We ran r²SCAN on the 13 non-hydroxyl O atoms (those within 4 Å of the defect) at interstitial H (charge -1; as a hydroxyl; nearest metals Ga at 2.5 Å, Ga at 2.7 Å, In at 2.8 Å, Ga at 3.2 Å and Zn at 3.2 Å) in amorphous InGaZnO4 (remark: not checked against measurements; a learned potential made the glass; it may ionize in a larger cell; metals trap two of the electrons, and in HSE06 such forms are almost never as stable as charge +1; includes a lasting rearrangement of the glass; without the cell's charged background, about 0.2 eV higher per unit of positive charge) and found that its mean initial-state O 1s binding-energy shift (relative to the same atoms without the defect) is 0.05 eV.